Formula; Space group; Case; Method; Remark; Result
intermetallic TaPd5; C2/m, No. 12; -; DFT-PBEsol; -; elastic-constant Debye temperature TD 349.6 K
BaSrLaHfO6; Cm, No. 8; -; DFT-HSE06; doubtful: a missing or small moment may come from starting with too little spin, or none; N(E) within ~0.4 eV of EF 0.729 states/eV per atom
Rb2NaInI4; P2/m; -; PET-MAD-S 1.6 (machine-learned potential); -; E_f -1.46 eV/atom
NiAlGe (nickel aluminum germanide); F-43m, No. 216; +0.8% axial strain in the [110] direction; SevenNet-l3i5 (machine-learned potential); -; min. optical phonon freq. at Γ (imag. as negative) 191.9 cm-1
TiZr2Si2 (titanium zirconium silicide); P4/mbm, No. 127; -; DFT-PBEsol; -; "N(E) within ~0.2 eV of EF 0.994 states/eV per atom; G_VRH 98.79 GPa; E_VRH 242.1 GPa; elastic constant C11 272.9 GPa; elastic constant C12 75.80 GPa; elastic constant C13 101.8 GPa"
Sr2AuBiO6 (strontium gold bismuth oxide); C2/m, No. 12; +1.6% (010) biaxial strain, out-of-plane dimension fixed; DFT-r2SCAN; -; "average nearest-neighbor distance 2.111 Å; minimum distance from Bi to its nearest neighbors 2.049 Å; first-shell Bi bond distance (max.) 2.176 Å"
intermetallic MnNi2; Fd-3m, No. 227; -; DFT-r2SCAN; not the ground state; magnetic moment per atom 1.74 μB per atom
intermetallic Ir2Rh3Al5; P4/mmm, No. 123; -; optB86b-vdW; -; N(E) within ~0.2 eV of EF 0.265 states/eV per atom
BaGa2Se2Te2; Cccm; -; DFT-r2SCAN; -; E_f -1.10 eV/atom
HfZrRe4; F-43m; -; DFT-r2SCAN; -; mean atomic volume 17.2 Å^3/atom
Cr8Al3B; P422; -; MS1; -; E_f 0.41 eV/atom
ordered Sr0.5Ca0.5O; R-3m, No. 166; -; HSE06+BSE; -; n(589 nm) with excitonic effects 2.030
Y2BiO2 (yttrium bismuth oxide); I4/mmm, No. 139; +1.5% axial strain in the [100] direction; mBEEF; -; mean atomic volume 20.4 Å^3/atom
Cs2KPdCl5F; Cm, No. 8; -; SevenNet-l3i5 (machine-learned potential); -; E_f -1.56 eV/atom
LaThN2I; P21/m, No. 11; P = 2 GPa; DFT-PBEsol; -; min. optical phonon freq. at Γ (imag. as negative) 45.32 cm-1
intermetallic BaMg2InGa; I4mm, No. 107; -; PET-MAD-S 1.6 (machine-learned potential); -; "G_VRH 21.39 GPa; E_VRH 53.41 GPa; elastic constant C11 60.09 GPa; elastic constant C12 18.11 GPa; elastic constant C13 28.59 GPa; elastic constant C33 47.88 GPa"